Calculated properties

## CsTlZrBr6 [R3]
LDA results
remark: doubtful: the cell and its end members may not have kept one structure
mixing enthalpy with respect to R-3 Tl<sub>2</sub>ZrBr<sub>6</sub> and R-3 Cs<sub>2</sub>ZrBr<sub>6</sub>: 9.149 meV atom⁻¹